Computed values

LDA (VWN) run on tetragonal Cu2HgO2Se2Sr2 (I4/mmm) finished: density of states within about 0.2 eV of the Fermi level = 0.054 states/eV per atom
rVV10 run on monoclinic Br4CaGe (C2/m) finished: bulk modulus = 20 GPa
HISS run on tetragonal intermetallic TaNbAl6 (P4/mmm) finished: calculated band gap = 0.00 eV
WC run on MnRuCoAl (F-43m) finished: net magnetic moment = 0.75 μB per atom
DFT-PBEsol run on tetragonal barium zinc bismuth fluoride BaZnBiF (P4/nmm) finished: volume = 24.2 Å³ per atom
DFT-r2SCAN run on TaNb2C3 (P-6m2) finished: density of states within about 0.4 eV of the Fermi level = 0.713 states/eV per atom
DFT-r2SCAN run on rhombohedral CHf2NNb (R3m) finished: density of states within about 0.2 eV of the Fermi level = 0.220 states/eV per atom, Drude plasma energy (mean over directions) = 2.797 eV, Drude plasma energy (in the basal plane) = 2.570 eV, Drude plasma energy (along c) = 3.202 eV, resistivity times mean free path, ρλ (mean over directions) = 29.15 10⁻¹⁶ Ω m², resistivity times mean free path, ρλ (in the basal plane) = 33.44 10⁻¹⁶ Ω m²
DFT-PBEsol run on trigonal Cd5HgS4Se2 (P3m1) finished: elastic constant C13 = 41.83 GPa, elastic constant C33 = 90.39 GPa, elastic constant C44 = 13.73 GPa, Poisson's ratio (Hill average) = 0.371, longitudinal speed of sound in a polycrystal = 3.756 km/s, transverse speed of sound in a polycrystal = 1.700 km/s
DFT-HSE06 run on tetragonal Fr4Na4SeTe3 (I4mm) finished: calculated band gap = 2.39 eV
PBEsol+D3(BJ) run on hexagonal cesium lithium telluride CsLiTe (P-6m2) finished: bulk modulus = 22 GPa
DFT (LDA) run on hexagonal barium silver germanide BaAg2Ge3 (P6/mmm) finished: volume = 21.2 Å³ per atom
HSE06+D3 run on orthorhombic ClH2HgN (Pmma), -1% [010] uniaxial strain finished: calculated smallest direct gap = 3.969 eV
DFT-PBEsol run on Mg2ScSn (P4/mmm), +2.4% biaxial strain in the (001) plane, other dimensions held finished: lowest optical phonon at the zone centre (negative if imaginary) = 135.8 cm⁻¹
rSCAN run on orthorhombic intermetallic MgMnPt2 (Pmmm), at 3 GPa finished: density of states within about 0.4 eV of the Fermi level = 0.288 states/eV per atom, largest spin moment on one atom = 4.081 μB
evGW0@PBEsol run on orthorhombic indium zinc rhodium oxide InZnRhO4 (Imma) finished: calculated band gap = 1.68 eV
revTPSS run on orthorhombic Cd2HgSeTe2 (Imm2) finished: calculated smallest direct gap = 0.221 eV